compound; functional; result
CH3C(O)CHCCH2 on η2-CuAl(001) with mixed Al/Cu termination (cell axes ordered b < c < a); rev-vdW-DF2; "shortest bond from adsorbate C to surface Al 2.01 Å; shortest bond from adsorbate O to surface Al 1.81 Å; longest C-C bond length within the adsorbate 1.50 Å; C-O bond length within the adsorbate 1.31 Å"
CH2CHCHCH2 adsorbed on Al-terminated Ni2Al3(10-11); rev-vdW-DF2; "shortest bond from adsorbate C to surface Al 2.06 Å; longest C-C bond length within the adsorbate 1.47 Å"